DFT results

r²SCAN+U+rVV10 run on CoSnF4 in P21/c finished: mass density = 5.05 g/cm³, E_compound − E_competing phases = 7 meV atom⁻¹
r2SCAN run on monoclinic KNa2Sc2TiSe6 in C2/m finished: mass density = 4.10 g/cm³, E_compound − E_competing phases = 14 meV atom⁻¹, energy of cohesion = 4.27 eV/atom
r2SCAN run on monoclinic Cu2PtRuO5 in Pm finished: mass density = 8.15 g/cm³, E_compound − E_competing phases = 64 meV atom⁻¹, energy of cohesion = 4.58 eV/atom, density of states at the Fermi energy = 0.26 per eV per atom
r2SCAN run on Li3FeN2 in Ibam finished: mass density = 3.35 g/cm³, energy of cohesion = 3.58 eV/atom
r²SCAN+rVV10 run on monoclinic CuMg3SbF5 in P21 finished: mass density = 4.46 g/cm³, E_compound − E_competing phases = 59 meV atom⁻¹, energy of cohesion = 4.58 eV/atom, density of states at the Fermi energy = 0.06 per eV per atom
r2SCAN run on monoclinic Ca3MoO5 in P21 finished: mass density = 3.93 g/cm³, E_compound − E_competing phases = 122 meV atom⁻¹, energy of cohesion = 5.68 eV/atom
r²SCAN+U run on CuCoScF7 in P-1 finished: mass density = 4.08 g/cm³, E_compound − E_competing phases = 25 meV atom⁻¹
r²SCAN+rVV10 run on monoclinic molybdenum trisulfide (MoS3) in C2 finished: mass density = 3.88 g/cm³, E_compound − E_competing phases = 23 meV atom⁻¹, energy of cohesion = 4.53 eV/atom
r2SCAN run on monoclinic Ga2RuO6 in P21/c finished: mass density = 5.93 g/cm³, E_compound − E_competing phases = 90 meV atom⁻¹, energy of cohesion = 4.70 eV/atom
r2SCAN run on monoclinic W3Pb in C2/m finished: mass density = 16.09 g/cm³, E_compound − E_competing phases = 72 meV atom⁻¹, energy of cohesion = 6.61 eV/atom, density of states at the Fermi energy = 0.41 per eV per atom
r2SCAN run on monoclinic Tc3Mn4Os in Pm finished: mass density = 10.55 g/cm³, energy of cohesion = 4.99 eV/atom, density of states at the Fermi energy = 0.78 per eV per atom
r2SCAN run on monoclinic Sr4Ru2TeO12 in C2/m finished: mass density = 5.90 g/cm³, E_compound − E_competing phases = 28 meV atom⁻¹, energy of cohesion = 5.06 eV/atom
r2SCAN run on orthorhombic Ba2V2Se5 in Cmcm finished: mass density = 4.92 g/cm³, E_compound − E_competing phases = 129 meV atom⁻¹, energy of cohesion = 4.39 eV/atom, density of states at the Fermi energy = 0.29 per eV per atom
r²SCAN+U+rVV10 run on triclinic CrSi4O11 in P1 finished: mass density = 2.45 g/cm³, E_compound − E_competing phases = 69 meV atom⁻¹
r²SCAN+rVV10 run on orthorhombic TmWO3(PO4) in P212121 finished: mass density = 6.74 g/cm³, E_compound − E_competing phases = 142 meV atom⁻¹
r2SCAN run on rhombohedral InSi6 in R3 finished: mass density = 2.93 g/cm³, E_compound − E_competing phases = 166 meV atom⁻¹, energy of cohesion = 4.18 eV/atom, density of states at the Fermi energy = 0.19 per eV per atom
r²SCAN+rVV10 run on tetragonal ordered Sn0.5Si0.5O2 in I-42m finished: mass density = 5.13 g/cm³, E_compound − E_competing phases = 317 meV atom⁻¹, energy of cohesion = 5.47 eV/atom
r2SCAN run on tetragonal ScTiCoPd4Pt in P4/mmm finished: mass density = 10.83 g/cm³, E_compound − E_competing phases = 42 meV atom⁻¹, energy of cohesion = 5.16 eV/atom, density of states at the Fermi energy = 0.42 per eV per atom
r²SCAN+rVV10 run on Co2CrGe in Fm-3m finished: mass density = 8.83 g/cm³, E_compound − E_competing phases = -14 meV atom⁻¹, energy of cohesion = 4.57 eV/atom, density of states at the Fermi energy = 0.48 per eV per atom
r2SCAN run on cubic barium oxide (BaO) in I-43d finished: mass density = 5.14 g/cm³, E_compound − E_competing phases = 200 meV atom⁻¹, energy of cohesion = 5.00 eV/atom; vs experimental value: BaO (Fm-3m): cohesive energy 984 kJ/mol (heats of formation); BaO (rock salt, Fm-3m): density 5.992 g/cm³ (298 K, X-ray density)
r²SCAN+rVV10 run on tetragonal BeP in P42/mnm finished: mass density = 2.32 g/cm³, energy of cohesion = 4.06 eV/atom
r²SCAN+rVV10 run on triclinic Cu2TiO3(SeO3) in P-1 finished: mass density = 4.85 g/cm³, E_compound − E_competing phases = 30 meV atom⁻¹, energy of cohesion = 4.86 eV/atom
r²SCAN+rVV10 run on monoclinic Sn3O2 in P21/c finished: mass density = 6.63 g/cm³, E_compound − E_competing phases = 63 meV atom⁻¹, energy of cohesion = 4.33 eV/atom, density of states at the Fermi energy = 0.18 per eV per atom
r²SCAN+rVV10 run on orthorhombic YAlAs2 in Pnma finished: mass density = 4.45 g/cm³, E_compound − E_competing phases = 264 meV atom⁻¹, energy of cohesion = 4.51 eV/atom
r2SCAN run on monoclinic Nb2Rh2B3 in Cm finished: mass density = 8.86 g/cm³, E_compound − E_competing phases = 33 meV atom⁻¹, energy of cohesion = 6.70 eV/atom, density of states at the Fermi energy = 0.26 per eV per atom
r2SCAN run on orthorhombic lithium borohydride (LiBH4) in Pnma finished: mass density = 0.70 g/cm³, E_compound − E_competing phases = -63 meV atom⁻¹, energy of cohesion = 3.23 eV/atom; vs experimental value: density 0.66 g/cm³ (orthorhombic)
r²SCAN+rVV10 run on monoclinic BaIn2BiSb in P21/m finished: mass density = 6.62 g/cm³, E_compound − E_competing phases = -3 meV atom⁻¹, energy of cohesion = 3.18 eV/atom
r2SCAN run on trigonal Cu20Zn3Be7O40 in P3m1 finished: mass density = 5.58 g/cm³, E_compound − E_competing phases = 71 meV atom⁻¹, energy of cohesion = 4.30 eV/atom
r²SCAN+rVV10 run on tetragonal CrHfTe in P4/nmm finished: mass density = 9.12 g/cm³, E_compound − E_competing phases = 433 meV atom⁻¹, energy of cohesion = 4.42 eV/atom, density of states at the Fermi energy = 0.25 per eV per atom
r2SCAN run on YScZrO5 in P-1 finished: mass density = 5.05 g/cm³, E_compound − E_competing phases = 38 meV atom⁻¹, energy of cohesion = 7.31 eV/atom
r2SCAN run on orthorhombic Ba2LaGaS5 in Pnma finished: mass density = 4.53 g/cm³, energy of cohesion = 4.94 eV/atom
r2SCAN run on W3SiN5 in P312 finished: mass density = 11.42 g/cm³, E_compound − E_competing phases = 8 meV atom⁻¹, energy of cohesion = 6.57 eV/atom, density of states at the Fermi energy = 0.03 per eV per atom